Computed values

With r2SCAN+rVV10, we obtain for an inhibitor layer of 2,2,6,6-tetramethyl-3,5-heptanedione (enol) (bound by Hthd + OH* → C11H19O2* + H2O) on amorphous Al₂O₃ surface bearing 7.2 OH groups per nm² (1.11 nm² supercell) (remark: this method missed its lab check on layers' densities and losses; one patch of a glass that a learned potential made; the slab has a lower form) a reaction energy per added molecule (from 0 to 0.9 per nm²) of -0.89 eV, a reaction energy per added molecule (from 0.9 to 1.8 per nm²) of -0.83 eV and a reaction energy per added molecule (from 1.8 to 2.7 per nm²) of 3.29 eV. With PBE0-D3(BJ)//ωB97X-D3(BJ), we obtain for SrH(g) + e⁻ → Sr(g) + H⁻(g) (remark: not checked against measurements) a thermochemical threshold energy at 0 K of 1.17 eV. With r2SCAN+rVV10, we obtain for a Hf atom (in C9H23HfN3; bonded to 3 N, and to 2 O of the surface) of the adsorbed product of the step O-Hf(NEtMe)3* + H → O-Hf(NEtMe)2(NMeCHMe)* + H2 (earlier: Hf(NEtMe)4 binds at O-H and loses NEtMe as HNEtMe) on α-cristobalite SiO₂(101) slab with single (Q3) silanols at a coverage of 4.9 nm⁻² (adsorption density 0.61 nm⁻²) (remark: the product may have lower forms) a shortest bond length Hf-N of 2.02 Å, a longest bond length Hf-N of 2.11 Å, a shortest bond length Hf-O (to the surface) of 1.99 Å, a longest bond length Hf-O (to the surface) of 2.53 Å and a height above the adsorbate-free surface's top heavy atom of 1.4 Å. Calculations on the reaction NH3* + Cl* → NH2* + HCl* on Al/Rh-terminated RhAl(110) with rev-vdW-DF2 (remark: this method missed its lab check; only an estimate, as no saddle converged) yield an activation barrier from the separately adsorbed reactants of 1.50 eV. Calculations on a vacancy on the O sublattice neighboring Si at the In position in cubic In₂O₃ (charge +3, on the In site with 6 O at 2.13 to 2.23 Å, atom: Si with 4 O at 1.66 to 1.69 Å, part of the defect) with PBEsol ΔSCF on r2SCAN geometries (remark: such values missed their lab check; the frozen core may make Si's shifts 10 to 20% too large) yield a core-level Si 2p binding-energy shift (relative to Si on In's site at charge +1) of 0.12 eV. Calculations on the reaction [C2H5O]* + HfCp(NMe2)3 → NMe2* + [C2H5O]Hf(C5H5)(NMe2)2 (HfCp(NMe2)3 = (cyclopentadienyl)tris(dimethylamido)hafnium) at a full inhibitor layer of ethanol (bound by EtOH → C2H5O* + ½ H2; 4.7 per nm²), less one molecule per cell, on clean Cu(111) (10 Pa gas pressure, 1.48 nm² cell) with transition-state theory on optB88-vdW//r2SCAN+rVV10 (remark: not checked against measurements; from a constrained structure, not a true saddle; with estimated vibrations) yield a log10 of the net rate per site in s⁻¹, ignoring competing reactions (150 °C) of 2.1, a log10 of the net rate per site in s⁻¹, ignoring competing reactions (250 °C) of 1.2 and a log10 of the net rate per site in s⁻¹, ignoring competing reactions (350 °C) of 0.6. Calculations on an ordered monolayer of the thiol C4H10S (R-SH → RS* + ½ H2, R = butyl) on clean Pt(111) (Γ = 4.28 molecules nm⁻², 2/cell) with rev-vdW-DF2 (remark: not checked against measurements) yield a reaction energy per molecule (from the uncoated surface and the gas, negative if favourable) of -1.79 eV, a reaction energy per area (from the uncoated surface and the gas, negative if favourable) of -7.7 eV/nm² and a work function of the uncoated surface of 5.99 eV. Calculations on a free-standing (011) film of 8 cation layers cut from monoclinic (P21/c) Hf0.5Zr0.5O2 (Hf and Zr in alternate planes, with 1 × (O replaced by NH) on each face per 38 Å² cell) with r2SCAN+rVV10 (remark: not checked against measurements; sensitive to the arrangement of H) yield a change from the bulk in the spacing between cation layers 7 and 8 (counted from the face with the higher vacuum level) of -14.4 %. Calculations on the neutral complex [VOF₂(H₂O)₃] in water (distorted octahedron, spin multiplicity 2) with ωB97M-V/SMD//B3LYP-D4 with no outer waters yield a Wiberg bond order from V to F of 0.51, a Wiberg bond order from V to oxo of 2.02, a lowest Wiberg bond order from V to water of 0.12 and a highest Wiberg bond order from V to water of 0.31. With HSE06 on r2SCAN geometries, we obtain for an O atom (bonded to 2 In, 1 Ga and 1 Zn; to 1 In, 1 Ga and 2 Zn without the defect; 2.23 Å from the defect) at an O vacancy (charge 0; the missing O was bonded to 2 In and 1 Ga; nearest metals Ga at 1.6 Å, In at 1.7 Å, In at 2.2 Å, Zn at 2.7 Å and Ga at 2.7 Å) in amorphous indium gallium zinc oxide with an atomic ratio of In:Ga:Zn = 1:3:2 (remark: such values missed their lab check; a learned potential made the glass) a quadrupole coupling C_Q of ¹⁷O of 3.73 MHz. Calculations on gaseous InMe3(NHMe2) (name: (dimethylamine)trimethylindium) with PBE0-D3(BJ)//ωB97X-D3(BJ) (remark: not checked against measurements) yield a vertical ionization energy of 8.14 eV and an adiabatic ionization energy of 7.23 eV. Calculations on the gas-phase reaction B(NMe2)2(OiPr) → B(NMe2)2 + OiPr with a collision-limit estimate on CCSD(T)//PBE0-D3(BJ) (remark: not checked against measurements) yield a log10 of an upper bound on the high-pressure rate constant in s⁻¹ (200 °C) of -39.1, a log10 of an upper bound on the high-pressure rate constant in s⁻¹ (300 °C) of -28.7 and a log10 of an upper bound on the high-pressure rate constant in s⁻¹ (400 °C) of -21.4.